PBEsol on r2SCAN geometries predicts that a Na-on-Ni substitution (NaNi) in Ni2Al3 (P-3m1) (remark: not checked against measurements) has a defect formation energy of dissolved Na, chemical potentials fixed by bulk Na and bulk Ni of 4.12 eV. PBEsol on r2SCAN geometries predicts that a Be-on-Zr substitution (BeZr) in zirconium(III) nitride (Fm-3m) (Δμ_i ≤ 0 and vacancy E_f ≥ 0 as the only bounds on the rich limits, no limits from other compounds) (remark: not checked against measurements) has a heat of solution of bulk beryllium at the Zr-rich limit of 2.80 eV and a heat of solution of bulk beryllium at the N-rich limit of -0.17 eV. r2SCAN gives an extra Rh atom in amorphous Si2N2O (charge +1, Fermi level at mid-gap, mean over cells' lowest sites) (remark: not checked against measurements; a learned potential made the glass; the guest binds to a flaw of the glass in some cells) an E_sol (ref. bulk Rh) of 3.06 eV and a dissolution energy with respect to a free Rh atom of -2.35 eV. DD-PBE0 on r2SCAN geometries gives an isolated In atom dissolved in compacted a-SiO2 (q = 0, average of the lowest-energy sites of the cells) (remark: not checked against measurements; the glass is a bond-switching model) a dissolution energy with respect to a free In atom of 0.50 eV. RPBE on r2SCAN geometries gives a Ge-on-N substitution (GeN) in niobium subnitride (P-31m) (lowest of the nonequivalent sites, elemental-reference or zero-vacancy-energy bounds for the rich limits, equilibrium with other compounds disregarded) (remark: not checked against measurements) a heat of solution of bulk germanium at the Nb-rich limit of 2.43 eV and a heat of solution of bulk germanium at the N-rich limit of 4.87 eV. r2SCAN+rVV10 on r2SCAN geometries gives an interstitial La atom in low-density a-SiO2 (q = 0, average of the lowest-energy sites of the cells) (remark: not checked against measurements; the glass is a bond-switching model) an E_sol (ref. bulk La) of 0.23 eV and a dissolution energy with respect to a free La atom of -3.98 eV. RPBE on r2SCAN geometries predicts that a W-on-Zr substitution (WZr) in zirconium(IV) carbide (Fm-3m) (Δμ_i ≤ 0 and vacancy E_f ≥ 0 as the only bounds on the rich limits, no limits from other compounds) (remark: not checked against measurements) has a heat of solution of bulk tungsten at the Zr-rich limit of 0.69 eV and a heat of solution of bulk tungsten at the C-rich limit of -0.19 eV. optB86b-vdW on r2SCAN geometries predicts that a Ge-on-Hf substitution (GeHf) in hafnium(III) nitride (Fm-3m) (Δμ_i ≤ 0 and vacancy E_f ≥ 0 as the only bounds on the rich limits, no limits from other compounds) (remark: not checked against measurements) has a heat of solution of bulk germanium at the Hf-rich limit of 4.77 eV and a heat of solution of bulk germanium at the N-rich limit of 3.11 eV. rev-vdW-DF2 on r2SCAN+rVV10 geometries predicts that one Ar atom in amorphous Sc2O3 (at one cell's lowest site, centred 1.22 Å from the nearest atom of the undisturbed glass, closest contact Ar to O 2.65 Å) (remark: not checked against measurements; a learned potential made the glass; bonds of the glass change) has a binding energy of the dissolved species in the host (free gas as zero, negative if bound) of 2.13 eV. r2SCAN predicts that an extra Ga atom in amorphous Al3O3N (charge 0, mean over cells' lowest sites) (remark: not checked against measurements; a learned potential made the glass; charge or spin leaves the guest in some cells) has an E_sol (ref. bulk Ga) of 2.92 eV and a dissolution energy with respect to a free Ga atom of 0.09 eV. r2SCAN predicts that a Pd-on-N substitution (PdN) in dititanium nitride (P42/mnm) (remark: not checked against measurements) has a solution energy of Pd relative to bulk Pd and N2 of 7.31 eV. r2SCAN predicts that an extra Ga atom in amorphous Zn2SiO4 (charge +1, Fermi level at mid-gap, mean over cells' lowest sites) (remark: not checked against measurements; a learned potential made the glass) has an E_sol (ref. bulk Ga) of -0.80 eV and a dissolution energy with respect to a free Ga atom of -3.64 eV. rev-vdW-DF2 on r2SCAN+rVV10 geometries gives one Kr atom in a-Si:H with 10 at.% H (H12Si108 model) (lowest-energy site in one cell, centered 2.16 Å from the nearest atom of the pristine glass, shortest contact Kr–H 2.54 Å) (remark: not checked against measurements; a learned potential made the glass) a binding energy of the dissolved species in the host (free gas as zero, negative if bound) of 0.30 eV. optB86b-vdW on r2SCAN geometries gives Bi on Ta's site in TaN (P-6m2) (remark: not checked against measurements) a defect formation energy of dissolved Bi, chemical potentials fixed by bulk Bi and bulk Ta of 6.97 eV. r2SCAN gives a Bi substitutional on Al in AlIr (Pm3̄m) (remark: not checked against measurements; the ideal crystal is unstable in this method) a defect formation energy of dissolved Bi, chemical potentials fixed by bulk Bi and bulk Al of 7.02 eV. r2SCAN+rVV10 on r2SCAN geometries predicts that the Sn interstitial defect in hydrogenated a-C with 36 at.% H (q = 0, average of the lowest-energy sites of the cells) (remark: not checked against measurements; the glass is a bond-switching model) has an E_sol (ref. bulk Sn) of 1.32 eV and a dissolution energy with respect to a free Sn atom of -2.07 eV.